Calculations on the O_Te defect in zinc telluride (F-43m) (uncharged defect, oxygen relaxed away from the ideal site) with GGA-PBEsol yield a smallest eigenvalue of the on-site force-constant matrix of O of 2.8 eV/Å², an on-site IFC of O (intermediate axis) of 12.6 eV/Å² and a largest eigenvalue of the on-site force-constant matrix of O of 12.6 eV/Å².